Simulation summary

compound	space group	case	theory	remark	γ_surf [J/m^2]
Nb2AsP	Imm2	(010) surface, 15.3 Å film	PET-OMat-S (machine-learned potential)	-	2.19
BaSrPtZn	R3m, No. 160	(112̄0)-oriented surface, 6.7 Å film	r²SCAN+SOC	doubtful: it includes the strain energy of another functional's geometry	0.62
Heusler Rh₂CuSn	-	(110)-oriented surface, 8.7 Å film	r²SCAN	-	1.72
CaZn₃Ge₂	C2/m, No. 12	(100)-oriented surface, 7.2 Å film	r²SCAN	-	0.81
Ta₃NbV	C2/m, No. 12	(010)-oriented surface, 6.8 Å film	SevenNet-0 (machine-learned potential)	-	2.45
VWGe₄	P4/mmm, No. 123	(110)-oriented surface, 9.3 Å film	PBEsol	-	1.95
HfIn₂	Cmmm, No. 65	(010)-oriented surface, 6.7 Å film	PBEsol	-	1.33
Ti₃Al	I4/mmm, No. 139	(100)-oriented surface, 7.9 Å film	LDA	doubtful: it includes the strain energy of another functional's geometry	2.09